Computed values

ZnHfO3 (R-3, #148) by r2SCAN+D3(BJ) → one-third of the trace of the high-frequency dielectric tensor 4.328, polarization-averaged long-wavelength refractive index 2.080, birefringence (ne − no) -0.121
CuAl3N2S2 (P-4m2, #115) by r2SCAN meta-GGA → crystal density 3.529 g/cm³, ⟨dNN⟩ 2.053 Å, a 3.374 Å, length of lattice vector c 9.780 Å, average distance from the Al site to its 4 nearest neighbors 2.038 Å
CsOsF6 (R-3m) by DFT-LDA → maximum spin magnetic moment on a single atom 2.018 Bohr magnetons
Cu2AlSi (Fm-3m, #225) by DFT (PBEsol) (remark: doubtful) → N(E) within ~0.2 eV of EF 0.494 states/eV per atom, average Fermi velocity 8.810 10⁵ m/s
ordered Cd0.5Zn0.5SnO2 (Pm, #6) by HSE06 hybrid DFT → a 4.848 Å, length of lattice vector b 3.281 Å, length of lattice vector c 7.893 Å, crystal density 6.339 g/cm³, ⟨dNN⟩ 2.037 Å, angle between the a and c axes of the conventional cell 90.91 °
In5AlP6 (Pmm2), on the lattice of In5AlAs6 by optB88-vdW → calculated minimum direct band gap 0.325 eV
TaV2Mn (Immm, #71) by r2SCAN+rVV10 → enthalpy of formation -0.09 eV/atom
RbMgH2F (P4/mmm, #123), +2.25% uniaxial strain along [110] by PBEsol+D4 → strain-induced change in total energy 1.718 meV atom⁻¹, uniaxial stress (tension positive) 1.796 GPa
HfW2C3 (P-3m1, #164) by DFT (PBEsol) → cell volume per atom 10.8 Å^3/atom
TiPtAuAg (I-4m2, #119) by PET-MAD-S 1.6 (machine-learned potential) → elastic stiffness c44 82.40 GPa, VRH Poisson's ratio 0.355, polycrystalline longitudinal sound velocity 3.999 km s⁻¹, speed of sound (shear waves, polycrystal) 1.894 km s⁻¹, Debye temperature ΘD from the average sound velocity 251.1 K
ordered Ti2Ga0.5Al0.5N (P-6m2, #187) by OFR2 → N(E) within ~0.2 eV of EF 0.428 states/eV per atom
MgGa2SnN4 (I-42m) by mTASK → CBM effective mass 0.18 m₀
antifluorite lithium telluride (Fm-3m, #225) by EV93 → calculated electronic band gap 3.03 eV
RbCd4P2As (R-3m, #166), +1% biaxial strain in the (0001) plane by r2SCANh → calculated minimum direct band gap 0.659 eV, strain-induced change in total energy 1.817 meV atom⁻¹, half-trace of the in-plane stress tensor (compression negative) 1.101 GPa
Na2HgSe2 (I4/mmm, #139) by r2SCAN+D3(BJ) → one-third of the trace of the high-frequency dielectric tensor 4.215, polarization-averaged long-wavelength refractive index 2.053
NaMgAt3 (P6_3/mmc, #194), at 3 GPa by r2SCAN meta-GGA (remark: without LO-TO splitting) → highest optical phonon frequency at Γ 294 1/cm